DFT results

When the reaction Si-H* + Ru(dmbd)(CO)3 → Si-Ru(CO)3(dmbd·H)* (Ru(dmbd)(CO)3 = tricarbonyl(2,3-dimethylbutadiene)ruthenium) on β-Si3N4(0001) with 6.0 Si-H and 6.0 NH per nm² (1.50 nm² cell, gas at 10 Pa) is calculated with transition-state theory on ωB97M-V//r2SCAN+rVV10 (remark: r2SCAN+rVV10 missed its lab check on sticking probabilities; with estimated vibrations), the log k (base 10, k in s⁻¹) for the surface reaction from the adsorbed state at 250 °C is -5.6. When the reaction O-H* + Ru(EtCp)(NC4H4) → O-Ru(EtCp)* + pyrrole (Ru(EtCp)(NC4H4) = (ethylcyclopentadienyl)(pyrrolyl)ruthenium) at a full inhibitor layer of (dimethylamino)trimethylsilane (bound by SiMe3(NMe2) + H* → SiC3H9* + C2H7N; 2.8 per nm²), less one molecule per cell, on a-SiO₂ with a surface OH coverage of 4.1 per nm² (1.45 nm² cell) is calculated with HSE06-D3(BJ)//r2SCAN+rVV10 (remark: not checked against measurements; one patch of a glass that a learned potential made; the slab has a lower form), the energy of the adsorbed products relative to the separated reactants is -0.03 eV and the reaction energy from the separated reactants to the separated products is 1.06 eV. When the reaction Si-H* + RuO4 → Si-(RuO4·H)* on Si0.5Ge0.5(100)-(2×1), with one H on each dimer atom (1.22 nm² cell) is calculated with r2SCAN+rVV10 (remark: this method missed its lab check on barriers; one random arrangement of the alloy), the transition-state level, with the zero of energy at the separated reactants is -0.34 eV. We ran HSE06-D3(BJ)//r2SCAN+rVV10 on the reaction O-[C4H12NSi]* + Hf(NMe2)4 → O-Hf(NMe2)3* + [C4H12NSi]NMe2 (Hf(NMe2)4 = tetrakis(dimethylamido)hafnium) at a full inhibitor layer of bis(dimethylamino)dimethylsilane (bound by SiMe2(NMe2)2 + H* → SiC4H12N* + C2H7N; 2.0 per nm²), less one molecule per cell, on model native oxide of Mo: a-MoO₃, 4.1 OH nm⁻² (1.46 nm² cell) (remark: not checked against measurements; a structure isn't fully relaxed; from a constrained structure, not a true saddle; its electronic state is in doubt; may be too low, as electrons probably enter the slab's coarsely sampled conduction band; one patch of a glass that a learned potential made) and found that its transition-state level, with the zero of energy at the separated reactants is 0.28 eV and its Ea from the adsorbed state is 2.24 eV. We ran transition-state theory on r2SCAN+rVV10 on the reaction RuO4 → RuO3* + O* at a full inhibitor layer of (dimethylamino)dimethyl(octyl)silane (bound by SiMe2(nOct)(NMe2) → SiC12H28N* + ½ H2; 1.1 per nm²) on clean TiN(100) surface (1.78 nm² cell, gas at 10 Pa) (remark: not checked against measurements; from a constrained structure, not a true saddle; other bonds change too; with estimated vibrations) and found that its log10 of the net rate per site in s⁻¹ at 150 °C, ignoring competing reactions is 4.3, its log10 of the net rate per site in s⁻¹ at 250 °C, ignoring competing reactions is 4.3 and its log10 of the net rate per site in s⁻¹ at 350 °C, ignoring competing reactions is 4.2. We ran transition-state theory on r2SCAN+rVV10 on the reaction C9H13O3Si* + H2 → SiPh(OMe)3 + H* at a full inhibitor layer of trimethoxy(phenyl)silane (bound by SiPh(OMe)3 → SiC9H13O3* + ½ H2; 1.3 per nm²) on bare (110) face of tungsten (1.48 nm² cell, gas at 10 Pa) (remark: this method missed its lab check on layers' densities and losses; some of the layer's molecules broke further as it was packed) and found that its log10(k_des/s⁻¹) of the gaseous product at 250 °C is -17.0 and its log10 of the reactive sticking probability at 250 °C is -20.1. When the reaction [C5H7O2]* + HfCp2Me2 → Me* + [C5H7O2]Hf(C5H5)2Me* (HfCp2Me2 = bis(cyclopentadienyl)dimethylhafnium) at a full inhibitor layer of acetylacetone (enol) (bound by Hacac → C5H7O2* + ½ H2; 2.5 per nm²) on bare (0001) face of ruthenium (1.57 nm² cell, gas at 10 Pa) is calculated with transition-state theory on rev-vdW-DF2//r2SCAN+rVV10 (remark: not checked against measurements; other bonds change too; with estimated vibrations), the Arrhenius activation energy for reaction from the adsorbed state (250 °C) is 0.74 eV, the log k (base 10, k in s⁻¹) for the surface reaction from the adsorbed state at 250 °C is 3.4, the lg(k_rev/s⁻¹), T = 250 °C is -2.7 and the log10 of the reactive sticking probability at 250 °C is -7.7. When RuO4 adsorbed on bare (111) face of rhodium (0.99 nm² cell) is calculated with RPBE//r2SCAN+rVV10 (remark: not checked against measurements; a bond of the adsorbed molecule is much longer than in the gas; its electronic state is in doubt; r2SCAN+rVV10's magnetism here may be an artefact), the E_ads of the molecule (negative = bound) is -0.99 eV.